DFT results

DFT (r2SCAN) gives trigonal Cu-Au-Bi compound CuAuBi₂ (P3̄m1) a density of 11.99 g/cm3, a signed distance to the hull of all other phases (positive above) of 72 meV/atom and a D(E_F) of 0.41 per eV per atom.